PBE predicts that LiNiO₆Br (P312, trigonal) has a min. optical phonon freq. at Γ (imag. as negative) of 157.0 1/cm.
PET-OMAD-S (machine-learned potential) predicts that Bi₂CdS₄ (I4̄2d, tetragonal) has a min. optical phonon freq. at Γ (imag. as negative) of 25.68 1/cm.
GFN1-xTB (tight binding) predicts that tetragonal AgI (P4/nmm) (+1.5% biaxial strain in the (001) plane) (remark: doubtful: it relaxed to a cell whose proportions differ from the given one's by over 8%) has a min. optical phonon freq. at Γ (imag. as negative) of -33.56 1/cm.
PBE+D3(BJ) gives Al₂SeS (R3m, rhombohedral) a min. optical phonon freq. at Γ (imag. as negative) of 73.75 1/cm, an average high-frequency dielectric constant of 6.412, a long-wavelength index of refraction (isotropic average) of 2.532 and a n_e − n_o of -0.320.
MACE-MPA-0 (machine-learned potential) gives CrTiMoN₃ (P3m1, trigonal) a min. optical phonon freq. at Γ (imag. as negative) of 46.12 1/cm.
PBEsol predicts that YPb₂PS₆ (Fm3̄m, cubic) has a min. optical phonon freq. at Γ (imag. as negative) of -174.6 1/cm.
PET-OMat-S (machine-learned potential) predicts that GaAlAsSb (P3m1, trigonal) has a min. optical phonon freq. at Γ (imag. as negative) of 55.48 1/cm.
MACE-MPA-0 (machine-learned potential) predicts that RuIr (P4/mmm, tetragonal) ([001]–[110] shear strain: +2.25%) has a min. optical phonon freq. at Γ (imag. as negative) of 116.1 1/cm.
MACE-MPA-0 (machine-learned potential) gives cubic perovskite YAlO₃ a min. optical phonon freq. at Γ (imag. as negative) of -47.18 1/cm.
PET-OMat-S (machine-learned potential) gives Y2Pd2SiTe (R3m) a min. optical phonon freq. at Γ (imag. as negative) of 64.71 1/cm.
LDA gives Sc₃BSn (Pm3̄m, cubic) (uniaxial [111] strain of +2%, laterally clamped) a min. optical phonon freq. at Γ (imag. as negative) of 118.2 1/cm.
PET-MAD-S 1.6+D3(BJ) (machine-learned potential) predicts that PbCdSe₂ (P3m1, trigonal) has a min. optical phonon freq. at Γ (imag. as negative) of -27.37 1/cm.
PET-OMAD-S (machine-learned potential) gives Ta₂NbN₃ (P6̄2m, hexagonal) a min. optical phonon freq. at Γ (imag. as negative) of 174.7 1/cm.
PET-OMat-S (machine-learned potential) predicts that CdZnO₂ (R3m, rhombohedral) (at 4 GPa) has a min. optical phonon freq. at Γ (imag. as negative) of 58.72 1/cm.
PET-OMat-S (machine-learned potential) gives TiRuIrAl (P4mm, tetragonal) a min. optical phonon freq. at Γ (imag. as negative) of 138.1 1/cm.
PET-MAD-S 1.6 (machine-learned potential) predicts that MgSiN₂ (R3m, rhombohedral) has a min. optical phonon freq. at Γ (imag. as negative) of 226.3 1/cm.
PET-OMat-S (machine-learned potential) predicts that L12 Cu₃Au has a min. optical phonon freq. at Γ (imag. as negative) of 114.9 1/cm.
PET-MAD-S 1.6 (machine-learned potential) gives MgZn (P-6m2) (+1.5% biaxial strain in the (0001) plane, other dimensions held) a min. optical phonon freq. at Γ (imag. as negative) of 137.3 1/cm.
PET-OMat-S (machine-learned potential) predicts that KTiSSe (Pmm2, orthorhombic) has a min. optical phonon freq. at Γ (imag. as negative) of 55.74 1/cm.
PBEsol predicts that TaTiSi2 (Pmmm) has a min. optical phonon freq. at Γ (imag. as negative) of -50.99 1/cm.
PET-OMat-S (machine-learned potential) gives Si₂CGe (I4̄2d, tetragonal) (+1.5% (100) biaxial strain, out-of-plane dimension fixed) a min. optical phonon freq. at Γ (imag. as negative) of 149.9 1/cm.
MEAM (force field) gives hcp Fe ((0001)-plane biaxial strain: +0.5%) a min. optical phonon freq. at Γ (imag. as negative) of 129.5 1/cm.
Stillinger-Weber (force field) predicts that HgZn₃S₂Se₂ (Cm, monoclinic) has a min. optical phonon freq. at Γ (imag. as negative) of 44.98 1/cm.
Stillinger-Weber (force field) predicts that Cd2STe (P3m1) has a min. optical phonon freq. at Γ (imag. as negative) of 72.11 1/cm.
PBEsol predicts that InAl₃O₆ (R3, rhombohedral) ((0001)-plane biaxial strain: +1%) has a min. optical phonon freq. at Γ (imag. as negative) of 172.7 1/cm, an average high-frequency dielectric constant of 3.738, a long-wavelength index of refraction (isotropic average) of 1.933 and a n_e − n_o of -0.035.
r2SCAN predicts that HgInGaTe4 (I-4) (+2.25% biaxial strain in the (001) plane, other dimensions held) has a min. optical phonon freq. at Γ (imag. as negative) of 38.08 1/cm.
LDA predicts that 2H-MoTe₂ ((0001)-plane biaxial strain: -1%) has a min. optical phonon freq. at Γ (imag. as negative) of 26.32 1/cm.
PET-OMAD-S (machine-learned potential) predicts that Sn₂SiGe₃N₈ (Cm, monoclinic) has a min. optical phonon freq. at Γ (imag. as negative) of 128.3 1/cm.
LDA gives BiAsSe₂Te (R3m, rhombohedral) a min. optical phonon freq. at Γ (imag. as negative) of 58.10 1/cm.
PBEsol predicts that cubic perovskite BaSnO₃ has a min. optical phonon freq. at Γ (imag. as negative) of 125.0 1/cm.
PBE gives GeSi₃ (P4̄m2, tetragonal) ((100)-plane biaxial strain: +1%) a min. optical phonon freq. at Γ (imag. as negative) of 125.3 1/cm.
PBEsol predicts that PdAl₂ (Fm3̄m, cubic) has a min. optical phonon freq. at Γ (imag. as negative) of 242.5 1/cm.